At the r²SCAN level, the (130) surface of Tb4HgS2 [Cmcm] (remark: on (130), with the saddle 0.29 eV below the gas) shows an Ea(NH₃(g) dissociative adsorption, r2SCAN) of 0.00 eV. At the r²SCANh level, Ba₁₆Cu₁₅InO₂₄ [Cm] shows a calculated Eg of 1.66 eV. At the r²SCAN, with the LDA for the positron level, CoIr2 [Immm] shows a positron lifetime in the defect-free lattice of 91 ps. At the r²SCAN level, Mn₂Fe₄Ga₂H [P4/mmm] shows a largest local moment of 2.65 Bohr magnetons, a magnetization of 1.79 T, an unsigned degree of spin polarisation at EF of 55 % and an energy gain of the FM state over the most stable alternative spin configuration of 73 meV per magnetic atom. At the HSE06 level, ZnTaO₃ [P1̄] shows a calculated minimum direct energy gap of 2.95 eV and a calculated electronic band gap Eg with SOC included of 2.67 eV. According to an optimally tuned hybrid (PBE-based), stannite Cu2ZnSiTe4 [I-42m] has a tuned fraction of short-range exact exchange of 30.6 % and a ⟨r²⟩ − ⟨r⟩² of the Wannier function used for tuning of 3.19 Å². At the r²SCAN+rVV10 level, a neutral V_Zn center in CdZn₂Se₃ [Cc] (zinc-rich environment) shows an E_form of 3.69 eV. According to HSE06 without dispersion (on r²SCAN+rVV10's structures), Pb₄Sb₂Te₂S₅ [R3̄m] (scheme: MBD-FI, parts: layers) has a HSE06 exfoliation energy without dispersion correction of 0.6 meV Å⁻².